G0W0 from r2SCAN + r2SCAN relaxation energies predicts that an interstitial nitrogen atom in cubic yttrium(III) oxide (#206) (remark: a lower state may be missing; the host's gap may be too narrow; not converged with the cell's size; not checked against measurements) has a (3+/2+) charge transition level above the VBM of 0.74 eV and a (0/-) charge transition level above the VBM of 3.25 eV.
transition-state theory on rev-vdW-DF2//r2SCAN+rVV10 gives the reaction C6H6N* + H2O → aniline + OH* at a full inhibitor layer of aniline (bound by aniline → C6H6N* + ½ H2; 2.0 per nm²) on clean W(110) (surface cell area 1.48 nm², p = 10 Pa) (remark: r2SCAN+rVV10 missed its lab check on layers' densities and losses; a higher saddle may lie on the way; includes a rearrangement of the surface; the saddle covers only part of the step; the top comes before the co-reactant splits) a base-10 logarithm of the per-site net rate in s⁻¹ at 150 °C, assuming no competing reactions of -11.3, a base-10 logarithm of the per-site net rate in s⁻¹ at 250 °C, assuming no competing reactions of -7.6, a base-10 logarithm of the per-site net rate in s⁻¹ at 350 °C, assuming no competing reactions of -5.2 and a base-10 logarithm of the per-site net rate in s⁻¹ at 450 °C, assuming no competing reactions of -3.4.
LAK on r2SCAN geometries predicts that an O atom (bonded to 3 In and 1 Ga; 2.97 Å from the defect) at interstitial H (charge -1; as H on metal; nearest metals Ga at 1.9 Å, In at 2.0 Å, Zn at 2.5 Å, In at 3.0 Å and In at 3.1 Å) in amorphous In-Ga-Zn oxide (In:Ga:Zn = 2:1:1) (remark: such values missed their lab check; a learned potential made the glass; usually not the lowest form at this charge) has a C_Q(¹⁷O) of 3.28 MHz.
DFT (r2SCAN) gives Cu at the Σ7 (321)[-111] symmetric tilt grain boundary in bcc Mo (most open Mo substitutional site, solute coverage 1/0.93 nm⁻²) (remark: this method missed its lab check) a solute segregation energy, referenced to a substitutional site in bulk Mo (negative values favour segregation) of -0.09 eV.